DFT results

Calculations on La5Cu4As4O4Cl2 (I4/mmm) (r2SCAN structure) with DFT (PBEsol) yield a ⟨vF⟩ of 4.96 ×10⁵ m/s.